crystal	system	method	remark	adsorption energy prior to reaction (negative values indicate binding) [eV]	overall reaction energy ΔE (isolated reactants → isolated products) [eV]	relative energy of the adsorbed product state before desorption (separated reactants = 0) [eV]	ΔE for desorption of the volatile product [eV]
(101)-oriented alpha-cristobalite SiO2 with a silanol number of 4.9 OH/nm2 (all single silanols)	reaction O-H* + BF3 → O-BF2* + HF (first ligand exchange), calculated in a cell of 1.63 square nanometers	HSE06-D3(BJ)//r²SCAN+rVV10 with a ωB97M-V cluster correction	not checked against measurements	-0.67	-0.04	-0.59	0.54